DFT results

amorphous Si2N2O surface bearing 1.7 NH2 groups, 3.4 OH groups and 3.4 NH groups per square nanometer, etch step (*NH)(*O)SiF2 + HF(g) → (*NH)SiF3 + *OH (HF breaking the Si-O back bond; once the site has reacted with 1 HF), the Si atom with initial neighbours F 1.58 Å, F 1.60 Å, O 1.62 Å, N 1.68 Å, cleaving its 1.62 Å bond, 1.18 nm² slab cell by rev-vdW-DF2//r2SCAN+rVV10 (remark: not checked against measurements; one patch of a glass that a learned potential made; one site of one small amorphous model; the surface is metastable, as it has a lower form) → adsorption energy before reaction (negative if bound) -0.99 eV, reaction energy (from the separated reactants to the product, at the best site found) -0.74 eV
m-HfO2(001), clean surface, etch step CF3I(g) → CF3 (on 1 O) + I (on 2 Hf), with the surface's O-Hf and Hf-O formed, and O-Hf and Hf-O parted (CF3I breaking its C-I bond), 1.06 nm^2 surface supercell by r2SCAN+rVV10 (remark: not checked against measurements; the surface is metastable, as it has a lower form) → adsorption energy before reaction (negative if bound) -0.79 eV, reaction energy (from the separated reactants to the product) -3.17 eV
amorphous Al2O3 with an OH coverage of 7.2 nm⁻², etch step *Al + *OH + HF(g) → *Al-F + H2O(g) (HF turning OH into H2O), 1.11 nm^2 surface supercell by RPBE//r2SCAN+rVV10 (remark: not checked against measurements; one patch of a glass that a learned potential made; other bonds change too; the surface is metastable, as it has a lower form) → adsorption energy before reaction (negative if bound) -0.62 eV, reaction energy (from the separated reactants to the separated products) 0.47 eV, reaction energy (from the separated reactants to the adsorbed products, before desorption) -0.05 eV
hydrogen-terminated silicon (110) with one Si-H bond per top-layer atom, etch step (*Si)(*SiH)2Si(NH2) + HCl(g) → (*Si)(*SiH)SiCl(NH2) + *SiH2 (HCl breaking the Si-Si chain bond), supercell cross-section 1.25 nm² by RPBE//r2SCAN+rVV10 (remark: not checked against measurements) → adsorption energy before reaction (negative if bound) -0.16 eV, reaction energy (from the separated reactants to the product) 1.35 eV, reaction energy (from the separated reactants to the product, at the best site found) 1.20 eV
adsorbate-free monoclinic WO3(001), reaction H2S → SH* + H* (dissociative adsorption), periodic surface cell, 1.08 nm² by HSE06-D3(BJ)//r2SCAN+rVV10 (remark: not checked against measurements) → adsorption energy before reaction (negative if bound) -0.91 eV, reaction energy (from the separated reactants to the product) 0.19 eV
Si3N4(0001) (beta phase) with surface concentrations of 6.0 × 10¹⁴ F/cm² and 6.0 × 10¹⁴ NH/cm², ligand transfer F* + SiCl3(CH3) → Cl* + SiFCl2(CH3), which hands Cl to a top Si atom (originally bonded to 3 N and 1 F), 1.50 nm^2 surface supercell by r2SCAN+rVV10 (remark: not checked against measurements) → adsorption energy before reaction (negative if bound) -0.42 eV, reaction energy (from the separated reactants to the separated products) 0.14 eV, reaction energy (from the separated reactants to the adsorbed products, before desorption) -0.34 eV, desorption energy of the gaseous product 0.48 eV
SiO2(101) (α-cristobalite, 4.9 single silanols/nm²), reaction O-SiH2(NEt2)* + NH2 → O-SiH2(NEtCHMe)* + NH3 (hydrogen abstraction by a radical; following O-H* + SiH2(NEt2)2 → O-SiH2(NEt2)* + HNEt2; the grafted Si is bonded to one O of the surface), slab area 1.63 nm² per cell by r2SCAN+rVV10 (remark: not checked against measurements) → adsorption energy before reaction (negative if bound) -0.40 eV
hydroxylated rutile SnO2(110) with terminal OH at 4.7 nm⁻² and bridging OH at 4.7 nm⁻², reaction O-H* + SnH4 → O-SnH3* + H2 (first ligand exchange), periodic surface cell, 1.29 nm² by ωB97M-V//r2SCAN+rVV10 (remark: not checked against measurements; sensitive to the slab's thickness) → adsorption energy before reaction (negative if bound) -0.33 eV, reaction energy (from the separated reactants to the separated products) -0.16 eV, reaction energy (from the separated reactants to the separated products, at the best site found) -0.40 eV, reaction energy (from the separated reactants to the adsorbed products, before desorption) -0.25 eV, desorption energy of the gaseous product 0.09 eV
(2×1) Si0.5Ge0.5(100) with one hydrogen atom chemisorbed on each atom of the surface dimers, etch step (*Ge)(*Si)(*SiH)GeF + HF(g) → (*Si)(*SiH)GeF2 + *GeH (HF breaking the Ge-Ge back bond), reacting Ge (pre-reaction bonds Ge–F 1.77, Ge–Si 2.40/2.47, Ge–Ge 2.44 Å), 2.44 Å bond broken, 1.22 nm² slab cell by HSE06-D3(BJ)//r2SCAN+rVV10 (remark: not checked against measurements; one random arrangement of the alloy) → adsorption energy before reaction (negative if bound) -0.48 eV, reaction energy (from the separated reactants to the product) 0.31 eV
clean InAs(001)-(2×4)β2, reaction Zn(C2H5)2(g) → ZnC2H5* + C2H5* (dissociative adsorption; ZnC2H5 goes to the As atom and C2H5 to the In atom) at a threefold atom at the trench's edge and the dimer atom that it bears (bare In and bare As), periodic surface cell, 2.96 nm² by HSE06-D3(BJ)//r2SCAN+rVV10 (remark: not checked against measurements) → adsorption energy before reaction (negative if bound) -1.25 eV, reaction energy (from the separated reactants to the product) -1.42 eV
(100) surface of LiF, ligand transfer F* + B(CH3)3 → CH3* + BF(CH3)2, which hands CH3 to a top Li atom (originally bonded to 5 F), 1.18 nm^2 surface supercell by rev-vdW-DF2//r2SCAN+rVV10 (remark: not checked against measurements) → adsorption energy before reaction (negative if bound) -0.31 eV
(110) surface of ZnF2, ligand transfer F* + SOCl2 → Cl* + SOFCl, which hands Cl to a top Zn atom (originally bonded to 5 F), 1.65 nm^2 surface supercell by rev-vdW-DF2//r2SCAN+rVV10 (remark: not checked against measurements) → adsorption energy before reaction (negative if bound) -0.89 eV, reaction energy (from the separated reactants to the separated products) -0.08 eV, reaction energy (from the separated reactants to the adsorbed products, before desorption) -0.29 eV, desorption energy of the gaseous product 0.22 eV, reaction energy (from the separated reactants to the separated products, in the surface's lowest form found) -0.27 eV
otherwise H-covered 2×1 surface of diamond(001), reaction H(g) + NH2* → NH* + H2(g) (abstraction by a radical) at a surface C atom, C-H at a neighbouring site, 1.01 nm² periodic surface cell by r2SCAN+rVV10 (remark: not checked against measurements) → adsorption energy before reaction (negative if bound) -0.11 eV, reaction energy (from the separated reactants to the separated products) -0.38 eV, reaction energy (from the separated reactants to the adsorbed products, before desorption) -0.44 eV, desorption energy of the gaseous product 0.06 eV
H-covered 4H-SiC(000-1) with one adatom bound to each topmost C, etch step (*Si)3CH + HCl(g) → (*Si)3CCl + H2(g) (HCl replacing H), supercell cross-section 0.98 nm² by rev-vdW-DF2//r2SCAN+rVV10 (remark: not checked against measurements; on the hexagonally stacked one of this polytype's two terraces) → adsorption energy before reaction (negative if bound) -0.17 eV, reaction energy (from the separated reactants to the separated products) 0.55 eV, reaction energy (from the separated reactants to the adsorbed products, before desorption) 0.49 eV, desorption energy of the gaseous product 0.05 eV
hydrogen-terminated germanium (111) with one Ge-H bond per top-layer atom, etch step (*Ge)3Ge(OH) + H2O(g) → (*Ge)2Ge(OH)2 + *GeH (H2O breaking the Ge-Ge back bond), supercell cross-section 1.25 nm² by r2SCAN+rVV10 (remark: not checked against measurements) → adsorption energy before reaction (negative if bound) -0.40 eV, reaction energy (from the separated reactants to the product) 0.60 eV
bare (101) surface of anatase TiO2, reaction NH3 → NH2* + H* (dissociative adsorption), slab area 1.16 nm² per cell by RPBE//r2SCAN+rVV10 (remark: not checked against measurements) → adsorption energy before reaction (negative if bound) -0.68 eV, reaction energy (from the separated reactants to the product) 0.50 eV, reaction energy (from the separated reactants to the product, at the best site found) 0.45 eV